When the (110) face of NiAgAl2 in P4/mmm, No. 123 (6.1-Å-thick slab) is calculated with DFT-PBEsol, the surface energy is 1.34 J/m2.
We ran hybrid DFT (HSE06) on As on the N site in Ba4N2FBr in R-3m, No. 166 (1/8 substitution) and found that its calculated widest gap near the Fermi level is 1.824 eV and its calculated gap between filled and empty levels is 1.824 eV.